DFT results

| Compound | Space group | System | Functional | Remark | Result |
|---|---|---|---|---|---|
| tetragonal SnCd4Se5 | I-4 | (001)-plane biaxial strain: +3% | r²SCAN+rVV10+SOC | - | strain energy 4.255 meV atom⁻¹; average in-plane stress (tensile positive) 0.728 GPa |
| K3VO4 | I-42m | -1% biaxial strain in the (001) plane | PBEsol | - | strain energy 0.448 meV atom⁻¹; average in-plane stress (tensile positive) -0.376 GPa |
| monoclinic In2Ga2S5Se | C2 | uniaxial ε_[100] = -4.5%, ε⊥ = 0 | MACE-MPA-0 (machine-learned potential) | - | strain energy 17.07 meV atom⁻¹; uniaxial stress (tension positive) -6.014 GPa |
| orthorhombic GaAl2P3 | Imm2 | (001)-plane biaxial strain: +3% | PET-MAD-S 1.6 (machine-learned potential) | - | strain energy 13.53 meV atom⁻¹; average in-plane stress (tensile positive) 3.443 GPa |
| monoclinic Ca2VAsO7 | Cm | uniaxial strain ∥ [100]: -0.5% | PET-MAD-S 1.6 (machine-learned potential) | - | strain energy 0.123 meV atom⁻¹; uniaxial stress (tension positive) -0.532 GPa |
| monoclinic Y2ScPt6Pd3 | C2/m | (010)-plane biaxial strain: -0.75% | PET-MAD-S 1.6 (machine-learned potential) | - | strain energy 1.417 meV atom⁻¹; average in-plane stress (tensile positive) -1.810 GPa |
| monoclinic K2CaSn2S4 | C2/m | (100) biaxial strain, ε∥ = +3.6%, ε⊥ = 0 | PBEsol | - | strain energy 11.75 meV atom⁻¹; average in-plane stress (tensile positive) 1.627 GPa |
| δ-Al3Ni2 | - | uniaxial strain ∥ [11-20]: -3% | MEAM (force field) | - | strain energy 6.549 meV atom⁻¹; uniaxial stress (tension positive) -4.997 GPa |
| tetragonal Sc3Pd2Ni | P4/mmm | uniaxial strain ∥ [110]: -2% | HSE06 | doubtful | strain energy 2.718 meV atom⁻¹ |
| W2Nb | Cmcm | +2.4% biaxial strain in the (100) plane | PET-OMAD-S (machine-learned potential) | - | strain energy 21.59 meV atom⁻¹; average in-plane stress (tensile positive) 8.884 GPa |
| trigonal Ni2Ga2Al | P-3m1 | (0001)-plane biaxial strain: -1% | PET-OMAD-S (machine-learned potential) | - | strain energy 2.266 meV atom⁻¹; average in-plane stress (tensile positive) -2.730 GPa |
| trigonal Zn5S4Te | P3m1 | uniaxial strain ∥ [1-100]: -3% | PBEsol | - | strain energy 5.049 meV atom⁻¹; uniaxial stress (tension positive) -2.503 GPa |
| zinc-blende GaN | F-43m | uniaxial strain ∥ [111]: -1.5% | LDA | - | strain energy 2.912 meV atom⁻¹; uniaxial stress (tension positive) -5.549 GPa |
| monoclinic MgCd2SeSTe | Cm | (001) biaxial strain, ε∥ = +3%, ε⊥ = 0 | vdW-DF2 | - | strain energy 13.20 meV atom⁻¹; average in-plane stress (tensile positive) 2.235 GPa |
| monoclinic Mo3S3Se2Te | Cm | (001)-plane biaxial strain: -0.75% | GFN1-xTB (tight binding) | doubtful: it relaxed to a cell whose proportions differ from the given one's by over 8% | strain energy 1.014 meV atom⁻¹; average in-plane stress (tensile positive) -1.174 GPa |
| trigonal HfZr4S3Se7 | P3m1 | uniaxial ε_[11-20] = +3%, ε⊥ = 0 | rVV10 | - | strain energy 7.671 meV atom⁻¹; uniaxial stress (tension positive) 3.164 GPa |